First-principles data

Within PBEsol, the (100) face of Si3GeSn2 (space group I-4m2) (film thickness: 8.3 Å, termination: H) is found to have a calculated Eg (direct) of 0.807 eV.
Within rev-vdW-DF2, lithium tetraiodogallate (space group P-4m2) is found to have a calculated bandgap of 0.00 eV.
Within SCAN, HfTi2C3 (space group P-3m1) is found to have a mean density of states in a window of roughly ±0.4 eV centred on EF of 0.134 states/eV per atom.
Hg substituting for Zn in Ag3Zn2 (space group R-3m) (1 in 14) was studied in PBE, where its lattice parameter along the a axis equals 2.919 angstrom, its lattice constant c equals 34.64 angstrom, its ⟨dNN⟩ (dopant site, 12-fold coordination) equals 2.931 angstrom and its volumetric strain based on volume per atom equals 1.401 %.
The (110) face of cubic cadmium(II) selenide (space group F-43m) (slab thickness = 4.3 Å) was studied in GLLB-SC, where its calculated bandgap equals 3.37 eV. Measurements on bulk CdSe (sphalerite, F-43m) find a band gap of 1.7 eV (300 K, direct).
Within PBEsol, neutral interstitial F in rock salt scandium monoarsenide (32-atom simulation cell, As-rich chemical potentials) is found to have a ΔEf of -1.55 eV.
Within LDA, the (110) face of TiMoSi4 (space group F222) (slab thickness = 6.1 Å) is found to have a surface energy γ of 2.78 J m⁻².
The (11-20) face of ordered Cd0.4Zn0.6S (space group R3m) (slab thickness = 7.9 Å) was studied in rev-vdW-DF2, where its conduction band minimum below the vacuum level equals 4.33 eV.
Within r2SCAN+rVV10, GaAl3B2AsP5 (space group Cm) (remark: doubtful: it includes the strain energy of another functional's geometry) is found to have a formation enthalpy of -0.39 eV per atom.
gallium monotelluride (space group I4/mcm) was studied in PBE, where its formation enthalpy equals -0.23 eV per atom. In experiments on GaTe (C2/m), the formation enthalpy is -0.40421 eV/atom (298 K, calorimetry).
The (110) face of bcc columbium (slab thickness = 13.8 Å) was studied in LDA, where its surface energy γ equals 2.43 J m⁻². Measurements on Nb (Im-3m) find a mean surface energy of 2.1 J/m² (high temperature, printed temperature unit doubtful).
Within optB86b-vdW, the (100) face of CaBe2Ge2-type ThNi2P2 (slab thickness = 10.2 Å) (remark: doubtful: it includes the strain energy of another functional's geometry) is found to have a surface energy γ of 1.51 J m⁻².
Li2Mg (space group Cmcm) was studied in PBE, where its mean density of states in a window of roughly ±0.4 eV centred on EF equals 0.484 states/eV per atom.
The (11-20) face of LuCuNI (space group P3m1) (slab thickness = 5.6 Å) was studied in PBE+D3(BJ)+U (remark: doubtful: it includes the strain energy of another functional's geometry), where its surface energy γ equals 0.98 J m⁻².
A sheet of TiZrSnS6 was studied in PBEsol, where its nearest-neighbor distance averaged over all atoms equals 2.458 angstrom, its vertical height h between the lowest and highest atoms equals 3.132 angstrom, its lattice parameter along the a axis equals 3.551 angstrom, its lattice constant b equals 18.61 angstrom, its avg. distance from Sn to its 6 NNs equals 2.563 angstrom and its avg. distance from Zr to its 6 NNs equals 2.546 angstrom.
In5GaAl4P4As6 (space group Pm) was studied in PET-OMAD-S (machine-learned potential), where its formation enthalpy equals -0.30 eV per atom.